Formula  Symmetry  System  Theory  Distance from the Ru atom to its nearest neighbour, Te (charge +2) [Å]  Distance from the Ru atom to its nearest neighbour, Te (charge +1) [Å]  Distance from the Ru atom to its nearest neighbour, Te (charge 0) [Å]
rhombohedral Bi2Te3  R-3m  interstitial Ru  DD-RSH-CAM  2.73  2.84  2.83